Calculations on the reaction Si-O + H2 → Si-H + H-O of one molecule with one Si-O bond in Si28B6P4O75 glass (a borophosphosilicate with Si, B and P in the atomic proportions 14:3:2) (at a typical Si–O–Si linkage of 136°, breaking bond 1.62 Å, target Si bonded to 4 O, leaving O to 2 Si) with r2SCAN+rVV10 (remark: this method missed its lab check on reaction energies; the glass is a bond-switching model) yield a reaction free energy (25 °C, 1 bar of each gas) of 1.81 eV, a reaction free energy (400 °C, 1 bar of each gas) of 2.29 eV and a reaction free energy (900 °C, 1 bar of each gas) of 2.92 eV.
Calculations on CHCHCCHC* decomposition to CHCCCHC* + H* on the Si termination of C49-TiSi2(021) in the a < c < b cell setting with rev-vdW-DF2 (remark: not checked against measurements; the surface itself rearranges) yield a ΔE of reaction with adsorbates at infinite separation of 0.60 eV.
Calculations on orthorhombic Al3Ni (Pnma, #62) (0.2 at% Al above stoichiometry) with PBEsol + dilute-defect thermodynamics (remark: the same calculation in r2SCAN missed its lab check on diffusion in compounds) yield an effective Arrhenius activation energy at 300 °C for vacancy-mechanism diffusion along [010] via V_Al, vacancy formation included of 2.46 eV, an effective Arrhenius activation energy at 300 °C for vacancy-mechanism diffusion along [010] via V_Ni, vacancy formation included of 2.28 eV, a Q_eff for Al interstitial-mediated diffusion, ∥ b, 300 °C (E_f + Em) of 2.15 eV and a Q_eff for Ni interstitial-mediated diffusion, ∥ b, 300 °C (E_f + Em) of 3.00 eV.
Calculations on interstitial Si in 4H-SiC (P63mc, #186) (4H polytype, charge -2, C1 symmetry, local vibrational mode: the 2nd highest of 4 found about its light atoms, mostly of atoms other than the defect's Si) with DFT-r2SCAN (remark: further local modes may be missing; may lie within the host's longitudinal optical band) yield a fractional contribution to the mode kinetic energy from a C atom in the neighbourhood of the defect of 0.32, a kinetic energy fraction of the mode localized on a C neighbor at 1.89 Å from the defect Si of 0.14, a kinetic energy fraction of the mode localized on a C neighbor at 1.82 Å from the defect Si of 0.13, an E_kin(atom)/E_kin(mode) for one Si at 2.03 Å from the defect Si of 0.08 and a KE(defect Si)/KE(mode) of 0.05.
Calculations on the etch step (*N)2(*NH)SiF + HF(g) → (*N)2SiF2···*NH2 (HF adding across the Si-N back bond (to *NH); biaxially strained by -2%) on β-Si3N4(0001) with NH2 and NH coverages of 6.0 and 6.0 nm⁻² (simulation cell of 1.44 nm²) with transition-state theory on RPBE//r2SCAN+rVV10 (remark: r2SCAN+rVV10 missed its lab check on barriers; a lower path may exist) yield a log₁₀[r(1 Torr, 25 °C)/s⁻¹] for reaction from the gas phase (r per free site) of -21.2, a log₁₀[r(1 Torr, 250 °C)/s⁻¹] for reaction from the gas phase (r per free site) of -11.1, a log₁₀[r(1 Torr, 600 °C)/s⁻¹] for reaction from the gas phase (r per free site) of -5.7, a log10 of the rate constant in s⁻¹ for passage from the adsorbed state through the TS at 25 °C of -14.8 and a log10 of the rate constant in s⁻¹ for passage from the adsorbed state through the TS at 250 °C of -3.4.
With r2SCAN+rVV10, we obtain for a surface Al atom (bonded to 6 Ru and 3 Al, and to In of the adsorbate; 0.2 Å below the adsorbate-free surface's top heavy atom) beside intact adsorbed InMe3 on clean RuAl(110) (at a coverage of 1.00/nm²) (remark: at best metastable, as a reacted form is lower) a length of the shortest aluminum–ruthenium bond of 2.42 Å, an Al-Ru bond length (max) of 2.61 Å, a shortest Al–Al bond length of 2.81 Å, a maximum Al–Al bond length of 2.92 Å and a distance from surface Al to the bonded In atom of the adsorbate of 2.68 Å.
With B2GP-PLYP-D3(BJ)//ωB97X-D3(BJ), we obtain for gaseous AsHMe2 (name: dimethylarsine) a vertical ionization energy of 9.02 eV and a first adiabatic ionization energy of 8.35 eV.
With r2SCAN+rVV10//rev-vdW-DF2, we obtain for the elementary step WOBr2* + * → WOBr* + Br* on W(110) (remark: this method puts whole depositions too far uphill) a ΔE of reaction with adsorbates at infinite separation of -1.06 eV.
Calculations on NaCl-type RhH with rev-vdW-DF2 yield a shortest H-H interatomic distance of 2.845 Å, a minimum H-Rh distance of 2.012 Å and a shortest Rh-Rh interatomic distance of 2.845 Å.
With PBEsol on HSE06 geometries, we obtain for interstitial O in c-In2O3 (charge -1, spin 1/2, about C1 symmetry, nucleus: In with 7 O at 2.14 to 2.38 Å, 2.38 Å from the atom with the most spin) (remark: this charge is never the stable one; the isotropic part lacks core polarization) an isotropic hyperfine coupling constant a_iso for ¹¹⁵In of -107 MHz and a b(¹¹⁵In) (A∥ = a + 2b) of 4.12 MHz.
Calculations on wurtzite Al0.75Sc0.25N with 4.17% Lu on the cation sublattice (fully relaxed, one Al34Sc12Lu2N48 SQS, uniform switching through the layered hexagonal (P6_3/mmc) structure) with DFT-r2SCAN (remark: the same calculation in r2SCAN+rVV10 missed its lab check; real films switch at far lower fields) yield an Ec,int from the path's maximum slope, forward direction of 18.2 MV/cm and a backward intrinsic coercive field (maximum-slope estimate from the switching path) of 17.4 MV/cm.
Calculations on the reaction cyclo[C(CH2CH3)(Si)CHCHCHCH]* → (EtCp)* + Si* on Ni/Si-terminated NiSi(010) (axes b < a < c) with r2SCAN+rVV10//rev-vdW-DF2 (remark: the same calculation in rev-vdW-DF2 missed its lab check) yield a barrier height from the adsorbed reactant to the transition state of 0.66 eV.
Calculations on a free-standing (010) slab of monoclinic (P21/c) Hf0.5Zr0.5O2 with 6 cation layers (alternating Hf/Zr layers, NH substituted for O at 1 site(s) per 27 Å² cell on each side) with PBEsol on r2SCAN+rVV10 geometries (remark: not checked against measurements) yield a surface energy γ (mean of both faces, relative to the crystal and free NH3 and H2O at 0 K) of 2.05 J/m2, an energy with respect to the bulk monoclinic (P21/c) phase and isolated NH3 and H2O molecules at 0 K of 565.8 meV per cation and an E_sub per O replaced by NH (referenced to the clean slab, NH3 consumed, H2O formed, negative if favored) of 1.080 eV.
Calculations on wurtzite AlN co-doped with Mg (12.5% of cation sites) and Sn (12.5% of cation sites) (zero external stress, random alloy modelled by one Al36Mg6Sn6N48 SQS) with r2SCAN+rVV10 (remark: not checked against measurements) yield an a of 3.185 Å and a c-axis length of 5.085 Å.
Calculations on a C atom (in C7H7O; bonded to 3 C) of reacted benzaldehyde (turned into C7H7O (with H from the slab, on Si)) on Si(100)-(2×1), with one H on each dimer atom (coverage 0.85 per nm²) with r2SCAN ΔSCF on r2SCAN+rVV10 geometries (remark: not checked against measurements; other products may be lower) yield a core-level C 1s binding-energy shift (relative to C bonded to 3 C in gaseous benzaldehyde) of -1.44 eV, an initial-state part of the C 1s shift (relative to C bonded to 3 C in gaseous benzaldehyde) of -0.07 eV and a final-state (screening) part of the C 1s shift (relative to C bonded to 3 C in gaseous benzaldehyde) of -1.37 eV.
Calculations on the gas-phase reaction Si(NMe2)3(OPh) → Si(NMe2)3 + OPh with a collision-limit estimate on r2SCAN-D4//PBE0-D3(BJ) (remark: not checked against measurements) yield a maximum possible log10 k∞ at 200 °C, k∞ in s⁻¹ of -24.0, a maximum possible log10 k∞ at 300 °C, k∞ in s⁻¹ of -16.2 and a maximum possible log10 k∞ at 400 °C, k∞ in s⁻¹ of -10.7.
Calculations on a Ga atom (bonded to 4 O at 1.82 to 1.90 Å) (the higher in coupling of 2 such) in amorphous InGaZnO4 generated with a cooling rate of 270 K/ps (defect-free, melt-quenched sample 6) with LAK on r2SCAN geometries (remark: such values missed their lab check; a learned potential made the glass) yield a NQCC C_Q for Ga-71 of 20.7 MHz.
With B2GP-PLYP-D3(BJ)//ωB97X-D3(BJ), we obtain for the gas-phase dissociative ionization e⁻ + Te(OH)(OMe) → Te(OMe)⁺ + OH + 2 e⁻ (remark: not checked against measurements) a thermochemical threshold Eth(0 K) of 11.05 eV.
Calculations on the gas-phase dissociation Rh(NH2)(chd)⁺ → Rh(NH2)⁺ + chd (chd: 1,3-cyclohexadiene) with ωB97M-V//ωB97X-D3(BJ) (remark: not checked against measurements) yield a dissociation energy at 0 K of 3.14 eV.
Calculations on polar orthorhombic (Pca21) Hf0.5Zr0.5O2 with Pb on 3.12% of the cation sites and compensating vacancies on 1.56% of the O sites (stress-free, one quasi-random Zr16Hf15PbO63 cell, single domain, axis 1 the long one and 3 along the polarization as counted from fluorite) with DFT-PBEsol (remark: not checked against measurements) yield a stiffness coefficient C11 of 358 GPa, a stiffness coefficient C22 of 357 GPa, a stiffness coefficient C33 of 355 GPa, a stiffness coefficient C23 of 118 GPa, a stiffness coefficient C13 of 108 GPa and a stiffness coefficient C12 of 137 GPa.
Calculations on a free-standing (110) film of 10 cation layers cut from zinc blende (F-43m) AlN (4.4 × 4.4 × 4.4 Å cell setting, 2×2 lateral supercell, uptake of 3 H2O per 54 Å² of each surface) with r2SCAN+rVV10 (remark: the same calculation in HSE06 missed its lab check; sensitive to the arrangement of H; the k-mesh can miss a band edge) yield a mean bulk-based ionization potential (IP) of the top and bottom surfaces of 6.50 eV.
Calculations on the etch step (*Si)GeCl3 → *SiCl + GeCl2(g) (GeCl2 leaving; once the site has reacted with 2 HCl) on (100) surface of Si0.5Ge0.5 in the 2×1 reconstruction with one Cl at each end of every dimer (at the Ge initially coordinated to three Cl (2.15, 2.16, 2.16 Å) and one Si (2.45 Å), cleavage of its 2.16 and 2.45 Å bonds, 1.22 nm² surface cell) with HSE06-D3(BJ)//r2SCAN+rVV10 with a ωB97M-V cluster correction (remark: r2SCAN+rVV10 missed its lab check on barriers; includes the strain of a crowded layer; one random arrangement of the alloy) yield an activation energy Ea of 1.00 eV.
With r2SCAN on r2SCAN+rVV10 geometries, we obtain for the reaction Si-H + CH3OH → Si-OCH3 + H2 of one molecule with one Si-H bond in hydrogenated amorphous silicon nitride (a-SiN:H, 20 at.% H, Si44N62H26 supercell) (attack at a single representative 1.47 Å bond, on a four-coordinate Si with H at 1.47 Å and N at 1.70, 1.73 and 1.78 Å, departing H bound to 1 Si) (remark: not checked against measurements; the glass is a bond-switching model) an energy of the pre-reaction complex relative to the gas-phase molecule and the bare glass of 0.89 eV.
With DFT-HSE06, we obtain for substitutional Rh on the Mo site in freestanding 2H-MoSe2 monolayer (remark: such values missed their lab check) a (2+/1+) level relative to the valence band maximum of -0.21 eV, a (2+/1+) level's depth below the conduction band minimum of 2.19 eV, a charge-state transition energy E(+2/+1) on the absolute vacuum scale of -5.94 eV, a (1+/0) level relative to the valence band maximum of 0.65 eV, a (1+/0) level's depth below the conduction band minimum of 1.33 eV and a charge-state transition energy E(+1/0) on the absolute vacuum scale of -5.07 eV.
Calculations on the gas-phase dissociative ionization e⁻ + AlH3(py) → AlH2(py) + H⁺ + 2 e⁻ (py: pyridine) with ωB97M-V//ωB97X-D3(BJ) (remark: not checked against measurements) yield a thermochemical threshold Eth(0 K) of 16.84 eV.
Calculations on thermal ALD of WSi2 on Si-terminated tetragonal WSi2(112) from W(C6H6)2, then SiCl4, then H2 (doses: 10 Pa for 2 s then 100 Pa for 10 s then 100 Pa for 10 s, with 5 s purges) with a mean-field microkinetic model on optB88-vdW//rev-vdW-DF2 (worse than guessing on published processes) (remark: this model missed its lab check; the model has no sink for the precursor's carbon, so any that stays limits growth; some by-products' volatility is assumed; no growth of WSi2, with solid WC favoured; that may be false, as this functional puts deposition too far uphill; not yet steady) yield a net number of Si atoms deposited per unit area per cycle at 400 °C of -0.020 atoms/nm² and a net number of W atoms deposited per unit area per cycle at 400 °C of 0.024 atoms/nm².
Calculations on the gas-phase reaction Ru(CO)4(OH2) → Ru(CO)3(OH2) + CO with a collision-limit estimate on ωB97M(2)//PBE0-D3(BJ) (remark: not checked against measurements) yield a maximum possible log10 k∞ at 200 °C, k∞ in s⁻¹ of 6.3, a maximum possible log10 k∞ at 300 °C, k∞ in s⁻¹ of 8.3 and a maximum possible log10 k∞ at 400 °C, k∞ in s⁻¹ of 9.7.
With rev-vdW-DF2//r2SCAN+rVV10, we obtain for the reaction RuO3(OH)* + H2 → RuHO2(OH)2* on Cu2O(100) with 5.6 bridging OH per nm² (a model of copper's native oxide), carrying the product of O-H* + RuO4 → O-RuO3(OH)* (A = 1.43 nm² per cell) (remark: not checked against measurements; a spin crossing wasn't calculated; its electronic state is in doubt; the precursor's own reaction is doubtful) an activation barrier from the adsorbed state of 1.37 eV and an ETS − E(separated reactants) of 1.29 eV.
With LAK on r2SCAN geometries, we obtain for 3C-SiC (F-43m) with P on 0.926% of the Si sites (4.5×10²⁰ cm⁻³) (periodic array of neutral dopants, at the undoped r2SCAN lattice, no spin-orbit coupling) (remark: not checked against measurements) an EF relative to the CB edge of 0.290 eV.
Calculations on an In atom (bonded to 6 O at 2.10 to 2.50 Å) in amorphous In-Ga-Zn oxide (In:Ga:Zn = 2:1:1) (defect-free, quenched sample 7) with LAK on r2SCAN geometries (remark: such values missed their lab check, which had only other elements; a learned potential made the glass) yield a ¹¹⁵In quadrupole coupling C_Q (eQV_zz/h) of 254 MHz.
Calculations on P21/c HfO2 with 6.25% of the cations replaced by Si and 6.25% by Ce (zero external stress, random alloy modelled by one Hf28Si2Ce2O64 SQS) with r2SCAN+rVV10 yield an average Born effective charge of Si of 3.92 e, an average Born effective charge of Hf of 5.12 e, an average Born effective charge of Ce of 5.44 e and an average Born effective charge of O of -2.53 e.
Calculations on the reaction Ti-O + H2 → Ti-H + H-O of one molecule with one Ti-O bond in non-crystalline TiO2 (at one 2.22 Å bond picked as typical, with the attacked Ti bonded to 6 O, and the leaving O to 4 Ti at angles of 101°, 109° and 141° to the bond, with the molecule beside it, before it reacts) with r2SCAN+rVV10 (remark: a learned potential made the glass) yield an interatomic distance from the attacked Ti center to the leaving-group O of 2.23 Å, a r(Ti_attacked–H_mol) for the molecule's attacking atom of 4.90 Å, a distance between the molecule's attacking and transferred hydrogen atoms of 0.75 Å and an internuclear distance r from the migrating H to the leaving-group O of 3.77 Å.